Simulation summary

| Crystal | System | Functional | Remark | Result |
|---|---|---|---|---|
| bare (110)-oriented molybdenum surface | O atom (bonded to H and C, and to Mo of the surface) of intact adsorbed EtCOOH, at a coverage of 0.89/nm² | RPBE ΔSCF on r2SCAN+rVV10 geometries | its lab check passed, but had no case like this | binding energy Eb of the oxygen 1s level with respect to the Fermi energy after calibration to one experimental line 533.44 eV |
| hydroxylated (-111) facet of m-ZrO2 bearing 2.3 terminal and 2.3 bridging OH groups plus 2.3 adsorbed H2O per nm² | surface O atom (bonded to H and 2 Zr; donating an H bond to O; 1.0 Å below the surface's top heavy atom; one of 3 alike) | r2SCAN ΔSCF on r2SCAN+rVV10 geometries | its lab check passed, but had no case like this | vacuum-referenced O 1s core-level binding energy calibrated against one experimental peak 536.10 eV; binding energy offset of the oxygen 1s photoemission peak from the substrate's own peak 1.59 eV; O 1s initial-state shift vs. the substrate line 0.49 eV; ΔBE_final(O 1s) vs. substrate peak 1.10 eV |
| a-SiO2 with OH coverage of 4.1 nm⁻² | O atom (in a molecule with no bond to the surface; bonded to C; one of 2 alike) of intact adsorbed RuCpEt(CO)2, at a coverage of 0.69/nm² | r2SCAN ΔSCF on r2SCAN+rVV10 geometries | its lab check passed, but had no case like this; one small patch, and a learned potential made the glass; the surface is metastable, as it has a lower form | O 1s core ionization energy (relative to the vacuum level of the surface with no adsorbate, calibrated using one experimental peak) 538.24 eV; binding energy offset of the oxygen 1s photoemission peak from the substrate's own peak 0.04 eV; O 1s initial-state shift vs. the substrate line 0.88 eV; ΔBE_final(O 1s) vs. substrate peak -0.84 eV |
| adsorbate-free β-Ga2O3(010) | O atom (in C5H7O2; bonded to C, and to Ga of the surface; one of 2 alike) of reacted acetylacetone (enol) (split into C5H7O2 (on Ga) and H (on O)), at a coverage of 0.73/nm² | r2SCAN ΔSCF on r2SCAN+rVV10 geometries | its lab check passed, but had no case like this; the surface is metastable, as it has a lower form; other products may be lower | O 1s core ionization energy (relative to the vacuum level of the surface with no adsorbate, calibrated using one experimental peak) 538.30 eV; binding energy offset of the oxygen 1s photoemission peak from the substrate's own peak 1.95 eV; O 1s initial-state shift vs. the substrate line 1.44 eV; ΔBE_final(O 1s) vs. substrate peak 0.51 eV |
| fluorinated hexagonal La2O3(0001), with 15.0 F per nm² | surface O atom (bonded to 3 La; 2.8 Å below the surface's top heavy atom; one of 2 alike) | r2SCAN ΔSCF on r2SCAN+rVV10 geometries | its lab check passed, but had no case like this; one of several forms of this termination; the surface is metastable, as it has a lower form; a little less sure, as it converged slowly | vacuum-referenced O 1s core-level binding energy calibrated against one experimental peak 534.06 eV |
| TiO2(110) (rutile, clean surface) | O atom (in ClMoO2; bonded to Mo) of the adsorbed product of the step MoO2Cl2 → MoO2Cl* + Cl*, at a coverage of 0.87/nm² | HSE06 ΔSCF on r2SCAN+rVV10 geometries | its lab check passed, but had no case like this; the product may have lower forms | O 1s core ionization energy (relative to the vacuum level of the surface with no adsorbate, calibrated using one experimental peak) 536.89 eV; binding energy offset of the oxygen 1s photoemission peak from the substrate's own peak 0.75 eV |
| clean (010) face of orthorhombic NiSi (Pnma, shortest axis b) | O atom (bonded to H and O, and to Si of the surface) of intact adsorbed H2O2, at a coverage of 0.89/nm² | r2SCAN ΔSCF on r2SCAN+rVV10 geometries | its lab check passed, but had no case like this; the thin slab distorts; the surface is metastable, as it has a lower form; at best metastable, as a reacted form is lower | binding energy Eb of the oxygen 1s level with respect to the Fermi energy after calibration to one experimental line 533.64 eV |
| hydroxylated monoclinic HfO2(-111), with 2.3 terminal OH and 2.3 bridging OH per nm² | surface O atom (bonded to 3 Hf, and to Hf of the adsorbate; 1.2 Å below the adsorbate-free surface's top heavy atom) beside the adsorbed product of the step O-Hf(NMe2)3* + O3 → O-Hf(NMe2)2(NMeCH2-OOOH)* (earlier: Hf(NMe2)4 binds at O-H and loses NMe2 as HNMe2), coverage 0.76 per nm² | HSE06 ΔSCF on r2SCAN+rVV10 geometries | its lab check passed, but had no case like this; the product may have lower forms | O 1s core ionization energy (relative to the vacuum level of the surface with no adsorbate, calibrated using one experimental peak) 535.03 eV; binding energy offset of the oxygen 1s photoemission peak from the substrate's own peak -0.16 eV |
| hydroxylated alpha-phase Al2O3 (0001) with 15.3 × 10¹⁴ bridging OH groups per cm² | surface O atom (bonded to H and Al, and to Al of the adsorbate; donating 2 H bonds to O; 0.3 Å above the adsorbate-free surface's top heavy atom) beside intact adsorbed AlCl3, at a coverage of 0.73/nm² | HSE06 ΔSCF on r2SCAN+rVV10 geometries | its lab check passed, but had no case like this | O 1s core ionization energy (relative to the vacuum level of the surface with no adsorbate, calibrated using one experimental peak) 536.71 eV; binding energy offset of the oxygen 1s photoemission peak from the substrate's own peak 2.56 eV |
| bare amorphous InGaZnO4 substrate | surface O atom (bonded to H and 2 Ga; 0.4 Å below the adsorbate-free surface's top heavy atom) beside reacted EtSH (split into C2H5S (on Zn) and H (on O)), at a coverage of 0.86/nm² | r2SCAN ΔSCF on r2SCAN+rVV10 geometries | its lab check passed, but had no case like this; one small patch, and a learned potential made the glass; other products may be lower | O 1s core ionization energy (relative to the vacuum level of the surface with no adsorbate, calibrated using one experimental peak) 539.16 eV; binding energy offset of the oxygen 1s photoemission peak from the substrate's own peak 3.12 eV; O 1s initial-state shift vs. the substrate line 2.03 eV; ΔBE_final(O 1s) vs. substrate peak 1.09 eV |
| fluorinated (111) surface of cubic bixbyite Y2O3 with 9.3 F atoms per nm² | surface O atom (bonded to 3 Y; 0.3 Å below the surface's top heavy atom) | HSE06 ΔSCF on r2SCAN+rVV10 geometries | its lab check passed, but had no case like this; one of several forms of this termination | vacuum-referenced O 1s core-level binding energy calibrated against one experimental peak 533.69 eV; binding energy offset of the oxygen 1s photoemission peak from the substrate's own peak -0.10 eV |
| bare TiN(100) | O atom (bonded to H and C, and to Ti of the surface; donating an H bond to O) of intact adsorbed acetylacetone (enol), coverage 0.86 per nm² | PBEsol ΔSCF on r2SCAN+rVV10 geometries | its lab check passed, but had no case like this | binding energy Eb of the oxygen 1s level with respect to the Fermi energy after calibration to one experimental line 532.73 eV |
| bare (0001)-oriented ruthenium surface | O atom (bonded to C and Hf) of intact adsorbed Hf(OMe)4, at a coverage of 0.99/nm² | PBEsol ΔSCF on r2SCAN+rVV10 geometries | its lab check passed, but had no case like this; the hole is probably overscreened in this small cell | binding energy Eb of the oxygen 1s level with respect to the Fermi energy after calibration to one experimental line 531.40 eV |
| Ir(111)-(2×2) with 0.25 ML of O in fcc sites | surface O atom (bonded to H and 2 Ir; donating an H bond to I; 0.5 Å above the adsorbate-free surface's top heavy atom) beside reacted HI (split into I (on Ir) and H (on O)), at a coverage of 0.98/nm² | PBEsol ΔSCF on r2SCAN+rVV10 geometries | its lab check passed, but had no case like this; other products may be lower | binding energy Eb of the oxygen 1s level with respect to the Fermi energy after calibration to one experimental line 530.81 eV |
| bare (110)-oriented tungsten surface | O atom (bonded to Ru, and to 3 W of the surface; one of 3 alike) of intact adsorbed RuO4, at a coverage of 0.88/nm² | PBEsol ΔSCF on r2SCAN+rVV10 geometries | its lab check passed, but had no case like this; partly dissociated, with a bond stretched by over 18%; at best metastable, as a reacted form is lower | binding energy Eb of the oxygen 1s level with respect to the Fermi energy after calibration to one experimental line 531.42 eV |
| Si(100)(2×1) with 0.5 ML OH and 0.5 ML H paired on each dimer, with OH confined to one side of the row | surface O atom (bonded to H and Si, and to Hf of the adsorbate; level with the adsorbate-free surface's top heavy atom) beside the adsorbed product of the step O-H* + HfCl4 → O-HfCl3* + HCl, at a coverage of 0.85/nm² | r2SCAN ΔSCF on r2SCAN+rVV10 geometries | its lab check passed, but had no case like this; the product may have lower forms | O 1s core ionization energy (relative to the vacuum level of the surface with no adsorbate, calibrated using one experimental peak) 537.30 eV |
| monoclinic HfO2(010) between W(110) electrodes | O atom (bonded to 3 W at 2.05 to 2.19 Å and 1 Hf at 2.06 Å; 1.3 Å outside the electrode's outer plane) in a stack | r2SCAN ΔSCF | atoms' shifts narrowly missed their lab check; one small model of the interface; the oxide's binding energies are probably too high | binding energy of the oxygen 1s core level from the Fermi energy, calibrated using one experimental line 531.23 eV |
| bare (111)-oriented aluminum surface | O atom (bonded to H and C, and to Al of the surface) of intact adsorbed acetic acid, at a coverage of 0.91/nm² | r2SCAN ΔSCF on r2SCAN+rVV10 geometries | its lab check passed, but had no case like this | binding energy Eb of the oxygen 1s level with respect to the Fermi energy after calibration to one experimental line 533.10 eV |
| bare (111)-oriented rhodium surface | O atom (in CO; bonded to C; one of 2 alike) of reacted W(CO)6 (split into C4O4W (on Rh) and 2 × CO (on Rh)), at a coverage of 1.01/nm² | r2SCAN ΔSCF on r2SCAN+rVV10 geometries | its lab check passed, but had no case like this; other products may be lower | binding energy Eb of the oxygen 1s level with respect to the Fermi energy after calibration to one experimental line 530.30 eV |
| bare (0001)-oriented cobalt surface | O atom (in MoO2; bonded to Mo, and to 3 Co of the surface) of the adsorbed product of the step MoO2Cl* → MoO2* + Cl* (earlier: MoO2Cl2 dissociates at its bond to Cl), at a coverage of 1.19/nm² | r2SCAN ΔSCF on r2SCAN+rVV10 geometries | its lab check passed, but had no case like this; the product may have lower forms | binding energy Eb of the oxygen 1s level with respect to the Fermi energy after calibration to one experimental line 530.31 eV |
| amorphous SiO2 between TaN(001) electrodes with 4.0 more O per nm² | O atom (bonded to 1 Si at 1.61 Å and 1 Ta at 2.02 Å with an angle of 132°; 2.1 Å into the amorphous SiO2 from the electrode's outer plane) in a stack | r2SCAN ΔSCF | atoms' shifts narrowly missed their lab check; one small model of the interface; the oxide's binding energies are probably too high | binding energy of the oxygen 1s core level from the Fermi energy, calibrated using one experimental line 530.94 eV |
| m-phase HfO2(010) film between TiN(001) contacts with 3.7 added oxygen atoms per square nanometer | O atom (bonded to 1 Ti at 1.96 Å and 2 Hf at 2.02 to 2.04 Å; 0.1 Å from the defect's centre; 1.9 Å into the monoclinic HfO2(010) from the electrode's outer plane) at an O vacancy (2.0 Å into the monoclinic HfO2(010) from the electrode's outer plane) in a stack | r2SCAN ΔSCF | atoms' shifts narrowly missed their lab check; one small model of the interface; includes a wider rearrangement of the stack; atoms move off their sites; the defect has rebonded away from its first site; the oxide's binding energies are probably too high | binding energy of the oxygen 1s core level from the Fermi energy, calibrated using one experimental line 530.64 eV |